First-principles data

## isolated Co atom on a suspended pristine 1T-HfS$_2$ monolayer, at the highest point of the minimum-energy path through the sheet
r2SCAN+rVV10 results
distortion energy of the sheet: 2.28 eV

## a-InGaZnO (In:Ga:Zn = 5:1:3) with one O atom replaced by N, O site originally coordinated by Zn (2.06 Å) and three In (2.09, 2.12 and 2.46 Å)
HISS results
remark: a learned potential made the glass; not checked against measurements, and a related check on crystals missed; a single hole may be bound too weakly; one site in one model
transition level ε(+1/0) measured down from the CBM: 1.16 eV
transition level ε(0/−1) measured down from the CBM: 0.61 eV
transition level ε(+1/0) measured from the VBM: 1.78 eV
transition level ε(0/−1) measured from the VBM: 2.34 eV

## reduced-density amorphous InGaZnO$_4$ (ρ = 5.53 g cm⁻³), In atom (bonded to 4 O; to 5 O without the defect; 2.55 Å from the defect) at an O vacancy holding one H (charge +1; as H on metal; the missing O was bonded to 3 In and 1 Ga; nearest metals Ga at 1.9 Å, In at 2.3 Å, In at 2.4 Å, In at 2.5 Å and In at 3.0 Å)
HSE06 on r2SCAN geometries results
remark: such values missed their lab check, which had only other elements; a learned potential made the glass
C_Q(¹¹⁵In): -278 MHz

## gas-phase dissociative electron attachment e⁻ + FeCpCl(CO)2 → FeCpCl(CO)⁻ + CO
B2GP-PLYP-D3(BJ)//ωB97X-D3(BJ) results
remark: not checked against measurements; a ground state's spin is unsure; spin-contaminated
thermochemical onset at 0 K: 0.21 eV

## amorphous indium scandium oxide with In:Sc = 5:1
HSE06 results
remark: a learned potential made the glass; not checked against measurements
mean electron effective mass, m$_e$*: 0.267 m0

## polar o-Hf$_{0.5}$Zr$_{0.5}$O$_2$ with 3.12% of the cations replaced by Ba and 1.56% of the O sites left vacant as compensation, (001)-oriented film at -2% biaxial strain, single Zr$_{16}$Hf$_{15}$BaO$_{63}$ special quasirandom structure
HSE06 on r2SCAN+rVV10 geometries results
remark: not checked against measurements
calculated band-gap energy (counting any defect levels): 5.48 eV

## Ta(NtBu)(NEt2)3 adsorbed on hydroxylated monoclinic HfO2(-111), with 2.3 terminal OH and 2.3 bridging OH per nm², coverage 0.57 per nm², reacted: TaC16H40N4 (with H from the surface, on O)
ωB97M-V//r2SCAN+rVV10 results
remark: not checked against measurements; other products may be lower
reactive adsorption energy from the gas (negative if exothermic): -1.90 eV

## gas-phase ligand exchange between HfF$_4$ and AlH(CH$_3$)$_2$ to form HfHF$_3$ and Al(CH$_3$)$_2$F
ωB97X-D3(BJ) results
internuclear separation of the reacting Hf–F bond in the first reactant: 1.90 Å
Mayer bond index for the Hf-F bond that reacts in the first reactant: 0.98
Hirshfeld atomic charge on hafnium in reactant 1: 1.07 e
Al–H bond length (reacting bond, second reactant): 1.59 Å
MBO of the reacting Al–H bond in reactant 2: 0.94
net atomic charge of Al in the second reactant from Hirshfeld analysis: 0.55 e

## amorphous In-Ga-Zn oxide (In:Ga:Zn = 10:1:1), In atom (bonded to 6 O; 3.07 Å from the defect) at interstitial H (charge +1; as a hydroxyl; nearest metals In at 2.6 Å, In at 2.6 Å, In at 3.0 Å, In at 3.1 Å and In at 3.2 Å)
r2SCAN results
remark: not checked against measurements; a learned potential made the glass; includes a lasting rearrangement of the glass; without the cell's charged background, about 0.2 eV higher per unit of positive charge; with the core hole its sign may differ
initial-state In 1s core-level binding energy shift relative to the In average in the defect-free film: 0.05 eV
initial-state indium 1s core-electron binding energy minus that of the same atom without the defect: -0.23 eV

## the reaction Ti(HCl)NCl* → TiNCl* + HCl* on N/Ti-terminated TiN(100)
harmonic transition-state theory on optB88-vdW//rev-vdW-DF2 results
remark: the same calculation in rev-vdW-DF2 missed its lab check on barriers; freeing the products takes more than this barrier; a reactant or product has no intact minimum
log10(k$_1$/s⁻¹), forward step, T = 200 °C: 10.8
log10(k$_1$/s⁻¹), forward step, T = 300 °C: 11.1
log10(k$_1$/s⁻¹), forward step, T = 400 °C: 11.3

## In-Ga-Zn oxide (amorphous, 4:2:3 metal atomic ratio), Zn atom (neighbours O at 1.97, 1.98, 2.00 and 2.16 Å; nearest metal Zn at 2.83 Å; 2.3 Å from the defect) at an O vacancy (charge +2; the missing O was bonded to 2 In and 2 Zn; nearest metals Zn at 2.3 Å, In at 2.5 Å, Zn at 2.6 Å, In at 3.1 Å and In at 3.3 Å)
LAK ΔSCF on r2SCAN geometries results
remark: not checked against measurements; a learned potential made the glass; without the cell's charged background, about 0.2 eV higher per unit of positive charge
ΔE$_B$(Zn 2p) with respect to the pristine-film Zn average: 0.32 eV

## gaseous IrMeF, name: fluoro(methyl)iridium
PBE0-D3(BJ)//ωB97X-D3(BJ) results
remark: a ground state's spin is unsure
relative electronic energy of the quartet state (doublet = 0): 0.16 eV